Computed values

With DFT-r2SCAN, we obtain for LiAgGeO3 [Pnma] a mean electron effective mass of 0.41 m_e.

With DFT-r2SCAN, we obtain for Ca5Pt2Au [I4/mcm] a resistivity times mean free path along worst axis of 27.2 ×10⁻¹⁶ Ω m².

With DFT-r2SCAN, we obtain for FeCo3Ir4 [I4/mmm] a states at the Fermi level per eV per atom of its element (Fe 3d) of 0.49, a states at the Fermi level per eV per atom of its element (Co 3d) of 0.97 and a states at the Fermi level per eV per atom of its element (Ir 5d) of 0.89.

With DFT-r2SCAN, we obtain for CoPtGeAs [P3m1] a quadrupole coupling size (Ge) of 22.6 MHz, a highest NQR line (Ge) of 3.76 MHz, a field gradient Vzz (As) of 7.03 ×10²¹ V/m², a field gradient's asymmetry (As) of 0.03, a quadrupole coupling size (As) of 52.9 MHz and a highest NQR line (As) of 26.5 MHz.